Computed values

Task: estimate the LAK ΔSCF on r2SCAN geometries result for an In atom (neighbours O at 2.09, 2.10, 2.16, 2.17, 2.27 and 2.60 Å; nearest metal Zn at 3.08 Å) in amorphous In-Ga-Zn oxide (In:Ga:Zn = 1:4:1) (defect-free, quenched sample 4) (remark: not checked against measurements; a learned potential made the glass).
Answer: In 3d XPS binding energy shift vs. the mean over In atoms in the defect-free film -0.10 eV

Q: What does r2SCAN+rVV10 give for a wurtzite Zn0.67Mg0.33O(0001) film sandwiched between two Au(111) electrodes under short-circuit boundary conditions (single-domain ordered alloy film of 8 cation planes, less abundant cation in zigzag chains, atomically sharp contacts to fcc gold strained to the film, first plane at the interface P points away from) (remark: not checked against measurements; an electrode reconstructed)?
A: The cation–anion polar displacement along the film normal in cation plane 7 is 0.59 angstrom and the cation–anion polar displacement along the film normal in cation plane 8 is 0.65 angstrom.